DFT results

Calculations on an interstitial O2 molecule in amorphous InGaZnO4 (cooled at 270 K/ps) (mean over sites beside voids) with HSE06 (remark: a learned potential made the glass; not checked against measurements; it may sooner change its charge at most sites; a lower hop is often missed; one hop doesn't show how mobile it is) yield a minimum activation energy for a single O2 diffusion jump in the 0 charge state of 1.60 eV.